Simulation summary

DFT-PBEsol gives a neutral Si vacancy defect in SiGe$_{5}$ (I$\bar{4}$m2) (30-atom cell) a theoretical HOMO-LUMO gap of 0.000 eV.

DFT (LDA) predicts that a (010) film of FeTe2 (about 9 Å thick) has a DOS near E$_{F}$ (about ±0.2 eV) of 1.028 states/eV per atom, a spin polarisation in the vicinity of the Fermi level of -45.45 % and a highest spin magnetic moment among all atomic sites of 1.571 μB.

DFT (LDA) predicts that In$_{4}$P$_{2}$AsSb (Pmm2) has a volume of 27.6 Å³ per atom.

DFT-PBE predicts that MgSiO3 (C2/m) has an enthalpy of formation of -2.59 eV/atom. Experiment gives MgSiO3 (enstatite, Pbca) a formation enthalpy of -1547.8 kJ/mol (298 K).